Simulation summary

- TaV$_{2}$Ni$_{6}$Zn$_{3}$ (#65): BEEF-vdW energy of formation -0.2 eV per atom
- TiAuAl (#194), ε$_{biax}$ = -0.75% in the (10$\bar{1}$0) plane: r2SCAN+SOC volume 16 Å³ per atom